First-principles data

GeS(100) covered by Al(100) | r2SCAN+rVV10 with HSE06 band edges (remark: this method failed a lab check: a barrier's change between two metals on one substrate) | electron barrier: 0.726 eV | hole barrier: 0.962 eV
ZnSe(110) covered by FeCo(110) | r2SCAN+rVV10 with HSE06 band edges (remark: this method failed a lab check: a barrier's change between two metals on one substrate) | electron barrier: 0.356 eV | hole barrier: 1.99 eV
vertical BiOBr/PtSTe heterostructure of monolayers | HSE06 with r2SCAN's spin-orbit shift | calculated lower sheet's gap: 1.23 eV | calculated upper sheet's gap: 3.08 eV
Fm-3m PbS(100) on P63/mmc InSe(0001), fit 2 | r2SCAN+rVV10 | work of separation: 0.309 J/m² | shortest distance across: 3.41 Å | interface dipole: -0.0963 eV